First-principles data

MACE-MPA-0 (machine-learned potential) predicts that a neutral Pt_S center in Pt3SSe5 (#156) (36-atom cell, μi = μi(pure element)) (remark: doubtful: it includes the strain energy of another functional's geometry) has an E_f of 0.65 eV. PET-OMat-S (machine-learned potential) predicts that a neutral Si vacancy (3-fold site) in Si2CGe (P63mc) (32-atom cell, from the pure elements) has an E_f of -0.38 eV. DFT-PBE gives a neutral V_Ca center in CaLaSn (#194) (36-atom cell, μi = μi(pure element)) an E_f of 0.82 eV. revTPSS predicts that a neutral V_C center in NbMoCN (#156) (36-atom cell, μi = μi(pure element)) (remark: doubtful: it includes the strain energy of another functional's geometry) has an E_f of 0.89 eV. PET-MAD-S 1.6+D3(BJ) (machine-learned potential) gives a neutral Se-on-S antisite in WSSe (P-6m2) (24-atom cell, from the pure elements) an E_f of 0.53 eV. DFT-PBEsol gives a neutral V_Hf center in rutile HfO2 (Hf-rich environment, 24 atoms per supercell) an E_f of 17.69 eV. PET-OMat-S (machine-learned potential) predicts that a neutral W_Ta center in Ta3W4 (#146) (W-rich environment, 35 atoms per supercell) has an E_f of -0.27 eV. MACE-MPA-0 (machine-learned potential) gives a neutral Mo_i center in MoSiC2 (#160) (28-atom cell, μi = μi(pure element)) an E_f of 1.91 eV. TPSS predicts that a neutral Li_i center in magnesite (MgCO3) (40-atom cell, μi = μi(pure element)) (remark: doubtful: it includes the strain energy of another functional's geometry) has an E_f of 1.20 eV. DFT-PBEsol gives a neutral As_i center in MgCuAs (#129) (24-atom cell, μi = μi(pure element)) (remark: doubtful: it includes the strain energy of another functional's geometry) an E_f of 2.53 eV. PET-OMat-S (machine-learned potential) predicts that a neutral V_B center in GaBP2 (#156) (36-atom cell, μi = μi(pure element)) has an E_f of 0.67 eV. SCAN gives a neutral O interstitial in rutile GeO2 (P42/mnm) (under -2% of biaxial strain in the (001) plane, 24-atom cell, Ge-rich) (remark: doubtful: it includes the strain energy of another functional's geometry) an E_f of 6.46 eV.